{"formula": "SiMe2Cl2 adsorbed on bare monoclinic HfO2(-111)", "case": "adsorbed as the whole molecule, 0.76 per square nanometre", "xc": "r²SCAN+rVV10", "remark": "at best metastable, as a reacted form is lower in r2SCAN+rVV10", "surface preparation energy (distortion to the adsorption geometry) [eV]": 0.10, "distortion energy of the adsorbate, E_dist,ads [eV]": 0.09, "interaction energy of the deformed adsorbate and surface [eV]": -1.09, "nonlocal dispersion contribution to the adsorption energy [eV]": -0.47}
{"formula": "Ge(111) with one Br bonded to every outermost Ge atom", "case": "etch step (*Ge)3GeBr + HF(g) → (*Ge)3GeF + HBr(g) (HF replacing Br), lateral cell area of 1.25 nm²", "xc": "r²SCAN+rVV10", "remark": "this method missed its lab check on barriers; a higher saddle may lie on the way", "energy barrier from the adsorbed state [eV]": 1.43, "saddle-point energy relative to the separated reactants [eV]": 1.22, "activation energy of the reverse reaction, measured from the adsorbed products [eV]": 1.02}
{"formula": "substrate-free film of 8 cation planes cut parallel to (100) from a halite-type GaN crystal (Fm-3m)", "case": "2×2 slab model with a 36 Å² cross section, 3 H2O added to each of its two faces", "xc": "LDA on r²SCAN+rVV10 geometries", "remark": "not checked against measurements; it may have no barrier to the lower form; sensitive to the arrangement of H; only metastable", "magnitude of the vacuum potential step across the slab [eV]": 0.01}
{"formula": "reaction AlH3(N(CH3)3)* → AlH3* + N(CH3)3* on Al-terminated Al3Ti(110) precovered with 7.1 Br per nm²", "case": "simulation cell of 1.4 nm² in the surface plane", "xc": "rev-vdW-DF2", "remark": "this method missed its lab check on clean surfaces' barriers; the surface itself rearranges; the layer rearranges into a lower form than its reference; the search may have missed a lower arrangement of the layer; may include a further rebuilding of the surface; only an estimate, as no saddle converged", "ETS relative to the gas-phase reactant [eV]": 0.19, "ETS(covered) − ETS(clean), both relative to the gas phase [eV]": 1.08}
{"formula": "Ru", "sg": "P63/mmc", "case": "Cu-Cl pair (Cu on Ru's site and Cl off-centre on a vacant Ru site), 96-site supercell, 3.50 Å apart, on lattice sites 3.79 Å apart, sharing 2 host neighbours, Cl beside 3 Ru", "xc": "DFT-r2SCAN", "remark": "this method missed its lab check on indium's pairs in Cu and Ag; may include binding to the vacancy beside Cl", "Eb (positive if bound) [eV]": 0.021}
{"formula": "anatase TiO2 (I41/amd) with a 6.25% Sn fraction on the Ti sublattice (1.8×10²¹ cm⁻³)", "case": "periodic dopants in charge state q = 0, undoped lattice parameters from r2SCAN, w/o SOC", "xc": "LAK on r²SCAN geometries", "remark": "the same calculation in HSE06 missed its lab check", "computed bandgap shift upon doping, measured between the host-like band edges [eV]": 0.081}
{"formula": "clean (10-10) surface of wurtzite ZnO", "case": "surface O atom (bonded to 2 Zn, and to Al of the adsorbate; 0.1 Å above the adsorbate-free surface's top heavy atom) beside the adsorbed product of the step AlMe2* → AlMe* + Me* (earlier: AlMe3 monomer dissociates at its bond to Me), adsorbed at an areal density of 0.75/nm²", "xc": "r²SCAN+rVV10", "remark": "the product may have lower forms", "shortest O–Zn bond length [angstrom]": 1.90, "largest bond length d(O–Zn) [angstrom]": 1.92, "O–Al(ads) bond length [angstrom]": 1.76}
{"formula": "bixbyite indium(III) oxide", "case": "Ga–N defect pair (Ga_In–N_O), most stable geometry for each charge state", "xc": "DFT-r2SCAN", "remark": "its two charges lie on unlike sites or axes; not checked against measurements", "(0/-1) thermodynamic transition level above the valence band edge [eV]": 1.40, "pressure derivative of the (0/-1) level position above the valence-band maximum [meV/GPa]": 5, "d(EC − ET)/dp, 0/-1 level [meV/GPa]": 28}
{"formula": "(0001) surface of β-Si3N4 bearing 6.0 NH2 and 6.0 NH per square nanometer", "case": "band of the antisymmetric C-H stretch of CH3 bonded to O (4 modes per cell) at the reacting site after the step N-H* + Si(nPr)(OMe)3 → N-Si(nPr)(OMe)2* + MeOH, lateral cell size 1.5 nm²", "xc": "DFT-PBEsol", "remark": "not checked against measurements; the product may have lower forms; rough, from few k-points", "in-plane infrared intensity Ix + Iy per cell [km/mol]": 100}
{"formula": "zincblende Ge0.5Si0.5", "case": "N in an interstitial position, ordered host, 1×10²⁰ defects per cm³ in charge state +1, excluding free-carrier scattering", "xc": "PBEsol (partly with r²SCAN force constants) + T-matrix and Boltzmann transport", "remark": "the same calculation in r2SCAN missed its lab check on dopants that give free carriers; rough, as its electronic state depends on the k-points; the real, disordered material conducts heat much less well; rough, as an atom is too loosely held to be harmonic; the force constants are rough", "average inverse relaxation time for phonon-defect scattering at 0.5 THz (force-constant change ΔK only) [ns⁻¹]": 0.11, "average inverse relaxation time for phonon-defect scattering at 1 THz (force-constant change ΔK only) [ns⁻¹]": 6.7, "average inverse relaxation time for phonon-defect scattering at 1.5 THz (force-constant change ΔK only) [ns⁻¹]": 50, "average inverse relaxation time for phonon-defect scattering at 2 THz (force-constant change ΔK only) [ns⁻¹]": 36, "average inverse relaxation time for phonon-defect scattering at 3 THz (force-constant change ΔK only) [ns⁻¹]": 71, "average inverse relaxation time for phonon-defect scattering at 4 THz (force-constant change ΔK only) [ns⁻¹]": 59}
{"formula": "elementary step CO* → C* + O* on a NiSi(111) slab exposing both Ni and Si and precovered with 8.6 CO/nm²", "case": "simulation cell of 1.16 nm² in the surface plane", "xc": "r²SCAN+rVV10//rev-vdW-DF2", "remark": "the same calculation in rev-vdW-DF2 missed its lab check on clean surfaces' barriers; the barrier may be far too high, as the path may not begin at the reactant's lowest pose; the surface itself rearranges; the layer rearranges into a higher form than its reference, and a lower one may exist", "ETS relative to the gas-phase reactant [eV]": 0.98, "ETS(covered) − ETS(clean), both relative to the gas phase [eV]": 1.19}
{"formula": "Si3N4 on the polar faces of GaN", "case": "N atom (bonded to 1 H at 1.02 Å and 2 Si at 1.71 to 1.75 Å; 3.2 Å from the defect's centre; 2.2 Å into the amorphous Si3N4 from the interface at the N face (000-1) of GaN) at an N vacancy (charge +3; 5.3 Å into the amorphous Si3N4 from the interface at the N face (000-1) of GaN) in a stack", "xc": "DFT-HSE06", "remark": "one small model of the interface; includes a wider rearrangement of the stack", "ground-state IAO charge of N [e]": -1.00}
{"formula": "amorphous Ga-Zn oxide (Ga:Zn = 1:1)", "case": "O atom (bonded to 2 Ga and 2 Zn at 1.91 to 2.25 Å), defect-free, quenched sample 8", "xc": "HSE06 on r²SCAN geometries", "remark": "such values missed their lab check; a learned potential made the glass", "nuclear quadrupole coupling constant C_Q of ¹⁷O [MHz]": 3.86}
{"formula": "4H-SiC", "sg": "P63mc", "case": "B on Si's site next to F on C's site, 4H polytype, charge +1, spin 1/2, on the hexagonal site of Si and the quasi-cubic site of C, about C1 symmetry, nucleus: Si with 4 C at 1.88 to 1.89 Å, 2.89 Å from the atom with the most spin", "xc": "r²SCAN on HSE06 geometries", "remark": "this charge is never the stable one; the isotropic part lacks core polarization", "A_iso(²⁹Si) [MHz]": -32.5, "axial spin-dipolar term b of the ²⁹Si A-tensor (A∥ = a_iso + 2b) [MHz]": -1.84}
{"formula": "amorphous SiO2 with a surface OH density of 4.1 nm⁻²", "case": "band of the bend of OH bonded to Si (mixed with the motion of the slab's own bonds; the higher in wavenumber of 2 such; one mode per cell) at the reacting site before the step O-H* + Si(nPr)Cl3 → O-Si(nPr)Cl2* + HCl, lateral cell size 1.5 nm²", "xc": "r²SCAN+rVV10", "remark": "such values missed their lab check in r2SCAN+rVV10; one small patch, and a learned potential made the glass; less sure, as it couples to atoms that were held", "harm. freq. [cm^-1]": 868}
{"formula": "a-InGaO (In:Ga = 2:1)", "case": "In atom (bonded to 5 O; 2.92 Å from the defect) at interstitial H (charge -1; as H on metal; nearest metals Ga at 1.6 Å, In at 2.3 Å, In at 2.9 Å, In at 3.5 Å and In at 3.6 Å)", "xc": "LAK on r²SCAN geometries", "remark": "such values missed their lab check, which had only other elements; a learned potential made the glass; usually not the lowest form at this charge; includes a lasting rearrangement of the glass", "¹¹⁵In NQCC (C_Q) [MHz]": -211}